{"compound": "As2 Ba1 Ga2 O7", "space_group": "R32, rhombohedral", "method": "r2SCAN", "distance to the convex hull [meV/atom]": 0.0, "cohesive energy (E_coh) [eV/atom]": 4.80, "ρ_calc [g/cm3]": 4.31}
{"compound": "Ag6 Al1 Au2", "space_group": "C2/m, monoclinic", "method": "r2SCAN", "number of 4d electrons per silver atom in filled states": 9.9, "Ag 4d-band center vs. EF (occupied states) [eV]": -4.81, "number of 5d electrons per gold atom in filled states": 9.7, "Au 5d-band center vs. EF (occupied states) [eV]": -4.96, "number of 3p electrons per aluminum atom in filled states": 2.6, "Al 3p-band center vs. EF (occupied states) [eV]": -4.19}
{"compound": "Ca3 Ga8 Ni3", "space_group": "Immm, orthorhombic", "method": "r2SCAN", "reflectivity (450 nm) [%]": 50, "reflectivity (550 nm) [%]": 53, "reflectivity (633 nm) [%]": 56, "reflectivity (650 nm) [%]": 57}
{"compound": "Fe1 O7 P2", "space_group": "C2/m, monoclinic", "method": "HSE06", "theoretical direct gap Eg^dir [eV]": 2.05}
{"compound": "Hf2Pd2GaSb", "space_group": "I-42d", "method": "r2SCAN", "absolute value of the nuclear quadrupole coupling constant of gallium [MHz]": 5.03, "highest pure quadrupole resonance frequency of gallium [MHz]": 2.52, "EFG Vzz (Sb) [×10²¹ V/m²]": 2.13, "quadrupole asymmetry parameter for antimony": 0.00, "absolute value of the nuclear quadrupole coupling constant of antimony [MHz]": 27.9, "highest pure quadrupole resonance frequency of antimony [MHz]": 8.37}
{"compound": "As1 Ge2 Ni8", "space_group": "Immm, orthorhombic", "method": "r2SCAN", "mean atoms-in-molecules (AIM) charge on Ni [e]": -0.01, "mean atoms-in-molecules (AIM) charge on Ge [e]": 0.13, "mean atoms-in-molecules (AIM) charge on As [e]": -0.22}
{"compound": "S3 Se1 Sn1 Zr1", "space_group": "Pmn21, orthorhombic", "method": "r2SCAN+rVV10", "shear modulus μ [GPa]": 19.5, "Young's modulus [GPa]": 49.1, "Poisson's ratio": 0.26, "ρ_calc [g/cm3]": 4.42, "bulk modulus of elasticity [GPa]": 26.0, "universal elastic anisotropy (AU)": 4.5}
{"compound": "Fe1 Sb2 Sc3 Zr3", "space_group": "P-62m, hexagonal", "method": "r2SCAN", "ε1 at 633 nm": 2.1, "ε2 at 633 nm": 18}
{"compound": "Au4 Nb5 Pd1", "space_group": "P4/mmm, tetragonal", "method": "r2SCAN", "Im ε_inter at ħω = 3 eV": 14, "Im ε_inter at ħω = 5 eV": 8.4}
{"compound": "LaMg4Cu", "space_group": "Pmma", "method": "r2SCAN", "ħω_p [eV]": 3.32, "rms band velocity at the Fermi level [×10⁵ m/s]": 4.19, "electrical resistivity times electron MFP [×10⁻¹⁶ Ω m²]": 20.3, "lowest Drude plasma frequency [eV]": 2.47, "largest principal plasma frequency [eV]": 4.28, "best-axis ρλ [×10⁻¹⁶ Ω m²]": 13.3}
{"compound": "Bi1 Hg1 K2 O4", "space_group": "C2, monoclinic", "method": "r2SCAN", "CBM effective mass [m0]": 1.10}
{"compound": "Br8 Na3 Tl3 V1", "space_group": "R-3m, rhombohedral", "method": "r2SCAN+U+rVV10", "theoretical direct gap Eg^dir [eV]": 2.40, "theoretical E_gap with SO coupling [eV]": 2.14}
{"compound": "Pt1 Se2", "space_group": "R-3m, rhombohedral", "method": "r2SCAN+rVV10 shifted to the HSE06 gap", "refractive index perpendicular to the c axis at 589 nm": 5.76, "nc(589 nm)": 3.78}
{"compound": "TlCuFeF6", "space_group": "C2", "method": "r2SCAN+U", "hole mass 2° off [10−1] [m0]": 30}
{"compound": "Mn3 Nb2 Sc1", "space_group": "P4/mmm, tetragonal", "method": "r2SCAN", "abs. cross section per particle volume (small sphere in water, 400–700 nm) [μm²/μm³]": 15, "abs. cross section per particle volume (small sphere in water, 700–1350 nm) [μm²/μm³]": 6.0}
{"compound": "Ba1 C4 Ni3 O12", "space_group": "R32, rhombohedral", "method": "r2SCAN+U", "net magnetic moment μ [Bohr magnetons per atom]": 0.00}